First-principles data

Al (space group Fm-3m), cleavage through a sheet of interstitial H in the (111) plane, 7.26 H per nm² or 1 per 2 primitive cells of the plane, neutral cell, cut between atomic planes 2.30 Å apart | r²SCAN (remark: not checked against measurements) | change in unrelaxed cleavage energy per H atom with respect to the pristine crystal: -0.55 eV | ideal cleavage strength (rigid separation): 8.68 GPa | relative change in maximum cleavage stress compared with the pristine crystal: -36.0 %
Si3N4 (space group P63/m), cleavage through a sheet of interstitial H in the (10-10) plane, β-Si3N4-type structure, 9.06 H per nm² or 2 per primitive cell of the plane, neutral cell, cut between atomic planes 1.24 Å apart, with Si outermost on both sides | r²SCAN (remark: not checked against measurements) | change in unrelaxed cleavage energy per H atom with respect to the pristine crystal: -2.60 eV | ideal cleavage strength (rigid separation): 27.9 GPa | relative change in maximum cleavage stress compared with the pristine crystal: -50.6 %
AlN (space group P63mc), cleavage through a sheet of interstitial H in the (10-10) plane, wurtzite structure, 1.62 H per nm² or 1 per 4 primitive cells of the plane, neutral cell, cut between atomic planes 1.79 Å apart, with Al and N outermost on both sides | r2SCAN+rVV10 on r2SCAN geometries (remark: not checked against measurements) | change in unrelaxed cleavage energy per H atom with respect to the pristine crystal: -1.10 eV | ideal cleavage strength (rigid separation, estimated at the opening where the r2SCAN stress peaks): 43.8 GPa | relative change in cohesive strength vs. the pure crystal (estimated at the r2SCAN peak-stress separation): -3.4 %
Cu (space group Fm-3m), cleavage through a sheet of interstitial H in the (111) plane, 6.03 H per nm² or 1 per 3 primitive cells of the plane, neutral cell, cut between atomic planes 2.06 Å apart | RPBE on rescaled r2SCAN geometries (remark: not checked against measurements) | change in unrelaxed cleavage energy per H atom with respect to the pristine crystal: -0.51 eV | ideal cleavage strength (rigid separation, estimated at the opening where the r2SCAN stress peaks): 15.5 GPa | relative change in cohesive strength vs. the pure crystal (estimated at the r2SCAN peak-stress separation): -10.1 %